Computed values

crystal & space group & theory & compression modulus [GPa] \\
\hline
Re$_{12}$Fe$_{17}$ & I-43m & r²SCAN & 225 \\
RbLiZn$_3$O$_4$ & Cm & r²SCAN & 94 \\
AgSbS$_{16}$F$_6$ & C2/c & r2SCAN+rVV10 & 14 \\
Hf3SnO8 & P1 & r2SCAN+rVV10 & 220 \\